formula; symmetry; method; E_form [eV per atom]
ordered PtGe0.25Si0.75; P21, No. 4; DFT-PBEsol; -0.68
BiMgMn2Sb; P3m1, No. 156; DFT (LDA); 0.29